DFT results

* triclinic Rh3BSb [No. 2]: r²SCAN absorptive part ε_2 of the interband dielectric function averaged from 800 to 2500 nm 40
* orthorhombic SrMgInAl2 [No. 44]: r²SCAN absorptive part ε_2 of the interband dielectric function averaged from 800 to 2500 nm 21